DFT results

- Ca3SeC3 (space group P-6m2, #187): SevenNet-l3i5 (machine-learned potential) lowest zone-center optical phonon frequency (negative if imaginary) 77.73 cm^-1
- ordered Mg0.5Zn0.5S0.75Te0.25 (space group R3m, #160), +1.5% equibiaxial strain in (0001), other strain components zero: hybrid DFT (HSE06) lowest zone-center optical phonon frequency (negative if imaginary) 37.54 cm^-1